orthorhombic RuNb (Cmmm); revPBE (remark: doubtful: it includes the strain energy of another functional's geometry); energy relative to the P4/mmm structure 121.8 meV/atom
tetragonal Al7Ni (I4/mmm), biaxially strained by +3.6% in the (001) plane; DFT-PBEsol; density of states within about 0.2 eV of the Fermi level 0.342 states/eV per atom; mean in-plane stress, positive in tension 6.661 GPa
hexagonal ZrCo6SiGe5 (P6mm), biaxially strained by -1.5% in the (0001) plane; DFT-PBEsol; lattice constant a 4.889 Å; lattice constant c 7.735 Å; density 8.669 g/cm³; mean distance to the nearest neighbour 2.418 Å; shortest distance from Ge to its first shell of neighbours 2.386 Å; longest distance from Ge to its first shell of neighbours 2.658 Å
trigonal Sn2CuAu (P-3m1), biaxially strained by -1.6% in the (10-10) plane; DFT-PBEsol; density of states within about 0.2 eV of the Fermi level 0.316 states/eV per atom; mean Fermi velocity 11.59 10⁵ m/s; energy relative to the unstrained cell 2.871 meV/atom; mean in-plane stress, positive in tension -1.621 GPa
tetragonal TiHfSr2O6 (I4/m); revTPSS (remark: doubtful); hole mass (harmonic mean over directions) 1.842 m_e
rock-salt NaBr (Fm-3m), at 1.5 GPa; DFT-r2SCAN; lattice constant a 5.817 Å; density 3.472 g/cm³; mean distance to the nearest neighbour 2.909 Å; shortest distance from Br to its first shell of neighbours 2.909 Å; longest distance from Br to its first shell of neighbours 2.909 Å; change in volume -5.694 %; vs observed: NaBr (Fm-3m) at ambient pressure: density 3.21 g/cm³ (298 K); NaBr (rock-salt, Fm-3m) at ambient pressure: a = 5.97 Å (298 K)
TiHf3SSe7, ultrathin sheet, ε_biax = +4% in plane; PET-MAD-S 1.6 (machine-learned potential); energy relative to the unstrained cell 29.34 meV/atom; mean in-plane stress, positive in tension 2.685 N/m
trigonal CdCu2SiO4 (P-3m1); optB88-vdW (remark: doubtful: it includes the strain energy of another functional's geometry); formation energy -1.0 eV per atom